Calculated properties

Q: What does PBE+D3(BJ) give for trigonal Ti4HfSe10 (space group P-3m1, trigonal) (+1.6% isotropic strain within the (0001) plane)?
A: The volume is 22 Å³ per atom.

Q: What does HSE06@PBE give for monoclinic AlGa5P6 (space group Pm, monoclinic) (-1.5% isotropic strain within the (001) plane)?
A: The calculated smallest direct gap is 2.122 eV.